Simulation summary

When a neutral ruthenium vacancy defect (next to 4 Al and 4 Ti) in Al₃Ru₆TaTi₂ [P3̄m1] (relative to the pure elements, supercell of 36 atoms) is calculated with r²SCAN-L (remark: doubtful: it includes the strain energy of another functional's geometry), the formation enthalpy is 2.35 eV.

When a neutral oxygen vacancy defect in NO₂Zr₆ [Pnnm] (relative to the pure elements, supercell of 36 atoms) is calculated with DFT-r2SCAN, the formation enthalpy is 5.83 eV.

When a neutral indium vacancy defect (12-fold site) in In₅NiY₃ [P31m] (relative to the pure elements, supercell of 27 atoms) is calculated with vdW-DF3-opt2 (remark: doubtful: it includes the strain energy of another functional's geometry), the formation enthalpy is 1.68 eV.

When a neutral tin vacancy defect (next to 4 C) in C₄Ge₂Si₃Sn₃ [Cm] (relative to the pure elements, supercell of 36 atoms) is calculated with r²SCAN+rVV10 (remark: doubtful: it includes the strain energy of another functional's geometry), the formation enthalpy is 2.73 eV.

When a neutral magnesium vacancy defect (next to 6 Mg, 4 Pt and 2 Zr) in Mg₃Pt₂Zr [Pmc2₁] (relative to the pure elements, supercell of 24 atoms) is calculated with r²SCAN-L (remark: doubtful: it includes the strain energy of another functional's geometry), the formation enthalpy is 1.44 eV.

We ran DFT-HSE06 on a neutral arsenic vacancy defect (next to 1 B) in Al₃As₅B₂ [Cm] (relative to the pure elements, supercell of 30 atoms) (remark: doubtful: it includes the strain energy of another functional's geometry) and found that its formation enthalpy is 3.73 eV.

We ran r²SCAN+D4 on a neutral cadmium vacancy defect (next to 3 Se and 1 Te) in Cd₃Se₂Te₂Zn [R3m] (relative to the pure elements, supercell of 32 atoms) and found that its formation enthalpy is 3.39 eV.

When a neutral Te-on-W antisite (12-fold site) in a sheet of WSTe (36-atom cell, from the pure elements) is calculated with MACE-MPA-0 (machine-learned potential), the formation enthalpy is 3.43 eV.